First-principles data

Mo3Si (Pm-3n), Ir on Mo's site, rich limits set by the pure elements or spontaneous vacancies, ignoring other compounds
functional: PBEsol on r²SCAN geometries
remark: not checked against measurements
defect formation energy of dissolved Ir, Mo-rich chemical potentials, bulk Ir reference: 0.91 eV
defect formation energy of dissolved Ir, Si-rich chemical potentials, bulk Ir reference: 0.42 eV

Ta2N (P-31m), Rh on N's site, the lowest of the inequivalent sites, rich limits set by the pure elements or spontaneous vacancies, ignoring other compounds
functional: r²SCAN
remark: not checked against measurements
defect formation energy of dissolved Rh, Ta-rich chemical potentials, bulk Rh reference: 3.82 eV
defect formation energy of dissolved Rh, N-rich chemical potentials, bulk Rh reference: 6.91 eV

O vacancy near the amorphous Al2O3/β-Ga2O3(-201) interface, 1.4 Å into the amorphous Al2O3 from interface 1, total charge +2, reaction: H in the O vacancy + H on a nearby anion → the vacancy + H2
functional: r²SCAN + harmonic transition-state theory
remark: one path at one site in one model; only H's modes are counted; no tunnelling; not checked against measurements
H/D KIE for the forward step at 125 °C: 3.1
H/D KIE for the forward step at 400 °C: 2.1
ratio of reverse rate constants for H and D, kr(H)/kr(D), at 125 °C: 1.8
ratio of reverse rate constants for H and D, kr(H)/kr(D), at 400 °C: 1.9

bare NiSi(010), in the setting Pnma, whose b is the shortest axis, F atom (bonded to Si of the surface; one of 2 alike) of reacted SF4 (split into F2S (on Ni) and 2 × F (on Si)), coverage 0.89 per nm²
functional: r²SCAN+rVV10
remark: the thin slab distorts; the surface is metastable, as it has a lower form; other products may be lower
F–Si(surf) bond length: 1.60 Å
vertical distance above the highest heavy atom of the adsorbate-free surface: 1.5 Å

Pt(MeCp)Me3 adsorbed on aminated monoclinic HfO2(001), with 3.8 bridging NH2 and 3.8 bridging OH per nm², molecular adsorption, coverage 0.95 nm⁻²
functional: HSE06-D3//r²SCAN+rVV10
remark: not checked against measurements; the surface is metastable, as it has a lower form
E_slab+ads − E_slab − E_ads,free: -0.90 eV

non-crystalline In-Zn oxide of metal composition In:Zn = 1:1, Zn atom (neighbours O at 1.87, 1.93 and 1.95 Å; nearest metal Zn at 2.69 Å; 4.74 Å from the defect) at an O vacancy holding one H (charge 0; as H on metal; the missing O was bonded to 1 In and 2 Zn; nearest metals Zn at 1.8 Å, Zn at 1.9 Å, In at 2.7 Å, Zn at 3.2 Å and Zn at 3.7 Å)
functional: r²SCAN
remark: a learned potential made the glass; this form is never the stable one in HSE06
local s spin magnetization inside the PAW sphere: 0.000 electrons
p-orbital spin population in the atom's PAW sphere: 0.014 electrons
d contribution to the atomic spin moment inside the PAW sphere: 0.021 electrons

non-crystalline In-Zn oxide of metal composition In:Zn = 2:1, O atom (bonded to 1 In and 2 Zn; 3.68 Å from the defect) at interstitial H (charge -1; as a hydroxyl; nearest metals In at 2.4 Å, In at 2.5 Å, In at 2.6 Å, Zn at 2.6 Å and In at 2.9 Å)
functional: HSE06 on r²SCAN geometries
remark: such values missed their lab check; a learned potential made the glass; the structure isn't a minimum in HSE06; it may ionize in a larger cell; metals trap two of the electrons, and in HSE06 such forms are almost never as stable as charge +1; includes a lasting rearrangement of the glass
¹⁷O C_Q: 5.89 MHz

non-crystalline In-Ga oxide of metal composition In:Ga = 3:1, In atom (bonded to 6 O; to 5 O without the defect; 2.80 Å from the defect) at interstitial H (charge -1; as a hydroxyl; nearest metals Ga at 2.3 Å, In at 2.7 Å, In at 2.8 Å, In at 2.9 Å and In at 3.1 Å)
functional: HSE06 on r²SCAN geometries
remark: such values missed their lab check, which had only other elements; a learned potential made the glass; metals trap two of the electrons, and in HSE06 such forms are almost never as stable as charge +1; includes a lasting rearrangement of the glass
C_Q (e²qQ/h) of ¹¹⁵In: 156 MHz

α-quartz SiO2, pair made of phosphorus incorporated on the silicon sublattice and hydrogen at an interstitial site, spin magnetic moments of 1 and 0 μB in charge states +1 and 0, respectively, metastable in charge state +1
functional: HSE
remark: one charge is never the lowest (negative U); such energies were too low in their lab check
vertical PL energy, conduction band electron captured by the defect at q = +1: 1.41 eV
optical ionization energy (vertical) for hole detrapping from charge +1: 6.42 eV

β-Ga2O3 (C2/m), Fe on Ga's site next to Li on Ga's site, in its lowest form at each charge
functional: DD-r²SCAN
remark: the supercell may bias an open shell's anisotropy; not checked against measurements
minimum eigenvalue of the elastic dipole tensor P(q = -1), electron chemical potential at the VBM (positive for a defect that expands the host): -1.5 eV
intermediate principal value of the elastic dipole tensor (positive = expansive) for charge state -1, Fermi level at the VBM: 1.4 eV
highest principal component of the elastic dipole tensor, P_max (charge state -1, Fermi level at the valence band maximum, positive for expansion of the host): 1.8 eV

polar orthorhombic (Pca21) Hf0.5Zr0.5O2, clamped to the polar phase's (101) plane at +1% biaxial strain, in its own lowest orientation, one quasi-random Hf16Zr16O64 cell
functional: HSE06 on r²SCAN+rVV10 geometries
remark: not checked against measurements
calculated band-gap energy: 5.67 eV

non-crystalline In-Ga oxide of metal composition In:Ga = 2:1, Ga atom (neighbours O at 1.90, 1.90, 1.90 and 1.95 Å; H at 1.72 Å; nearest metal Ga at 2.98 Å; 1.72 Å from the defect) at interstitial H (charge -1; as H on metal; nearest metals Ga at 1.7 Å, In at 1.9 Å, In at 2.9 Å, In at 3.2 Å and Ga at 3.6 Å)
functional: LAK ΔSCF on r²SCAN geometries
remark: not checked against measurements; a learned potential made the glass; usually not the lowest form at this charge; without the cell's charged background, about 0.2 eV higher per unit of positive charge
Ga 2p binding energy relative to the average for gallium in the defect-free film: -0.06 eV

free-standing (101) slab of tetragonal (P42/nmc) ZrO2 with 6 cation layers, indexed on a 3.6 × 3.6 × 5.2 Å cell, with 2 H2O taken up on each face, doped with 2 Gd for Zr and 1 O vacancy per 45 Å² cell, dopants in the outermost cation layer
functional: LDA on r²SCAN+rVV10 geometries
remark: the same calculation in r2SCAN+rVV10 missed its lab check
seg. energy w.r.t. mid-slab (favorable if negative): -0.578 eV per Gd

rutile (TiO2), pair made of gallium incorporated on the titanium sublattice and hydrogen at an interstitial site, defect charge -1, electron spin 1/2, point symmetry ~C1
functional: PBEsol on HSE06 geometries
combined contribution of all gallium atoms to the net spin magnetisation: 0.00 electrons
combined contribution of all hydrogen atoms to the net spin magnetisation: 0.00 electrons
combined contribution of all oxygen atoms to the net spin magnetisation: 0.03 electrons
combined contribution of all titanium atoms to the net spin magnetisation: 0.97 electrons

wurtzite GaN, pair made of iron incorporated on the gallium sublattice and magnesium incorporated on the gallium sublattice, charge 0, Cs symmetry, local vibrational mode: the highest of 3, mainly a stretch of N-Mg, in a phonon gap
functional: HSE06 at r²SCAN's lattice
remark: its lab check passed, but had no case like this
harmonic vibrational frequency: 459 cm-1

3C-SiC (No. 216), copper incorporated on the silicon sublattice, defect conc. 1E20/cm3, q = -1, 2 unpaired e⁻, excl. free-carrier scattering
functional: r²SCAN + T-matrix and Boltzmann transport
remark: this method missed its lab check on dopants that give free carriers; leaves out scattering by the defect's spin or reorientation; may not be converged in the phonon mesh; rough, as its electronic state depends on the k-points; sensitive to a small gap between the defect's levels
LTC at 300 K with the defect modelled solely by its mass difference ΔM: 294 W/mK

a regular Si-N bond near the interface of Si3N4 on the polar faces of Al0.25Ga0.75N, 1.1 Å into the amorphous Si3N4 from interface 2, the N face, (000-1), of Al0.25Ga0.75N against Si3N4, total charge 0, reaction: Si-N + H2 → Si-H + H-N
functional: r²SCAN + transition-state theory with a kT/h prefactor
remark: one path at one site in one model; the bonds that change differ from those named; not checked against measurements
base-10 logarithm of the zero-point-corrected forward rate in s⁻¹ at 125 °C: -17.6
base-10 logarithm of the zero-point-corrected forward rate in s⁻¹ at 400 °C: -4.9
log10 k_−1 (k_−1 in s⁻¹, reverse step, ZPE-corrected) at 125 °C: -13.4
log10 k_−1 (k_−1 in s⁻¹, reverse step, ZPE-corrected) at 400 °C: -2.4

diamond cubic Si (Fd-3m), Au on Si's site next to interstitial Si, net spin 1 μB at charge 0 and 0 μB at charge -1, in a metastable form at charge -1
functional: HISS
remark: it has rearranged away from the named sites; one charge is never the lowest (negative U); such values missed their lab check
PL FWHM (0 K, hole capture, initial charge -1): 0.04 eV

reconstructed, unterminated β-Si3N4(0001) slab, one impact of a neutral 15 eV Ar atom, θ = 0°, aim point 0.1 Å from the topmost Si, impact parameter 0.10 Å to an Si 0.6 Å below the top and 1.66 Å to an N at the top, T = 0 K, depth positive below the host's top atom, negative above
functional: r²SCAN molecular dynamics
remark: one trajectory, not a mean
projectile KE after 1.3 fs: 15.02 eV
projectile KE after 8.9 fs: 14.95 eV
projectile KE after 16.6 fs: 14.23 eV
projectile KE after 24.8 fs: 10.63 eV
projectile KE after 30.9 fs: 3.75 eV
projectile KE after 47.2 fs: 1.01 eV

monoclinic ZrO2, rhodium incorporated on the zirconium sublattice, charge +2, spin 3/2, about C1 symmetry, nucleus: O with 1 Rh at 1.83 Å and 2 Zr at 2.29 to 2.56 Å, 1.83 Å from the atom with the most spin
functional: r²SCAN on HSE06 geometries
remark: a lower, rearranged state exists
oxygen-17 quadrupole coupling constant (QCC): -3.18 MHz
∫(ρ↑ − ρ↓) dV over the atom's Voronoi cell: 0.539 electrons

Ta at the Σ5 (310)[001] symmetric tilt grain boundary in fcc Ir, substituting on the most open Ir site, one solute atom per 0.94 nm²
functional: r²SCAN
remark: this method missed its lab check
solute segregation energy, referenced to a substitutional site in bulk Ir (negative values favour segregation): -0.14 eV

TiSi (No. 62), Br_i migration, kick-out configuration with Br in place of Si at the energy minimum, transport along the fastest axis [010], HBr/H2 atmosphere with 1 bar of each gas, hypothetical dilute solution with no compound forming
functional: PBEsol + harmonic transition-state theory on rescaled r²SCAN geometries and vibrations
remark: not checked against measurements; the lowest interstitial has a host atom off its site, which may take a high barrier to reach; in the undisturbed crystal it would dissolve less, bind to vacancies more strongly and perhaps move faster; the small cell strains the interstitial, raising its energy; the small cell strains the saddle, raising its energy; one saddle of the network is mostly a move of host atoms, with an assumed prefactor; reaching this path from the most stable site may cost more
log10 P (permeability in atoms/m/s, T = 100 °C): -91.0
log10 P (permeability in atoms/m/s, T = 400 °C): -43.1
log10 P (permeability in atoms/m/s, T = 800 °C): -20.8

amorphous oxide with a metal composition of In:Ga:Zn = 1:1:4, Zn atom (bonded to 4 O; 3.41 Å from the defect) at an O vacancy holding one H (charge -1; as H on metal; the missing O was bonded to 2 Ga and 2 Zn; nearest metals Zn at 1.3 Å, Ga at 1.9 Å, Ga at 2.4 Å, Zn at 2.5 Å and Zn at 2.9 Å)
functional: r²SCAN
remark: such values missed their lab check; a learned potential made the glass; metals trap two of the electrons, and in HSE06 such forms are almost never as stable as charge +1
⁶⁷Zn quadrupolar coupling constant C_Q: -9.2 MHz
quadrupole asymmetry parameter η: 0.58

ZrN (No. 225), vacancy-assisted beryllium migration, substitutional on the Zr site, paired with V_Zr
functional: RPBE on r²SCAN geometries
remark: not checked against measurements
solute–vacancy binding energy (positive = attractive): 0.36 eV